Calculated properties

Q: What does the study of a defect (r2SCAN, along one configuration coordinate) give for N on O's site in Cu7ScAl6O14 in R-3?
A: The full width at half height of the defect luminescence band at 300 K is 0.43 eV and the defect Huang-Rhys factor S is 5.3.

Q: What does the study of a defect (r2SCAN, along one configuration coordinate) give for As on Se's site in ZnGeSe3 in P2221?
A: The full width at half height of the defect luminescence band at 300 K is 0.27 eV and the defect Huang-Rhys factor S is 7.2.

Task: estimate the the study of a defect (r2SCAN, along one configuration coordinate) result for Al substituting for Si in Ag1 In1 S4 Si1 in #82.
Answer: full width at half height of the defect luminescence band at 300 K 0.20 eV

Q: What does the study of a defect (r2SCAN+rVV10, along one configuration coordinate) give for S on Br's site in HgZnBr4 in I-4?
A: The full width at half height of the defect luminescence band at 300 K is 0.41 eV and the defect Huang-Rhys factor S is 25.4.

Q: What does the study of a defect (r2SCAN+rVV10, along one configuration coordinate) give for Se on Br's site in β-HfNBr in R-3m?
A: The full width at half height of the defect luminescence band at 300 K is 0.46 eV and the defect Huang-Rhys factor S is 17.1.

Q: What does the study of a defect (r2SCAN, along one configuration coordinate) give for Ag substituting for Zn in S4 Sn1 Zn2 in #82?
A: The full width at half height of the defect luminescence band at 300 K is 0.29 eV and the defect Huang-Rhys factor S is 8.4.

Q: What does the study of a defect (r2SCAN, along one configuration coordinate) give for K substituting for Ba in Ba1 Pb1 Se2 in #15?
A: The full width at half height of the defect luminescence band at 300 K is 0.36 eV and the defect Huang-Rhys factor S is 29.0.

Task: estimate the the study of a defect (r2SCAN+rVV10, along one configuration coordinate) result for Sn substituting for Bi in Bi2 Cd3 I12 in #162.
Answer: full width at half height of the defect luminescence band at 300 K 0.36 eV and defect Huang-Rhys factor S 33.5

Task: estimate the the study of a defect (r2SCAN, along one configuration coordinate) result for Na substituting for Ba in Ba3 Pt1 S2 Se4 Zr1 in #9.
Answer: full width at half height of the defect luminescence band at 300 K 0.36 eV and defect Huang-Rhys factor S 20.0

Task: estimate the the study of a defect (r2SCAN, along one configuration coordinate) result for Ag substituting for Zn in Al1 N4 V1 Zn2 in #7.
Answer: full width at half height of the defect luminescence band at 300 K 0.37 eV and defect Huang-Rhys factor S 3.8

Task: estimate the the study of a defect (r2SCAN, along one configuration coordinate) result for P substituting for S in Ag1 S2 Y1 in #62.
Answer: full width at half height of the defect luminescence band at 300 K 0.38 eV and defect Huang-Rhys factor S 17.1

Q: What does r2SCAN+rVV10 give for Mg on In's site in InTeI in P21/c?
A: The full width at half height of the defect luminescence band at 300 K is 0.47 eV and the defect Huang-Rhys factor S is 70.9.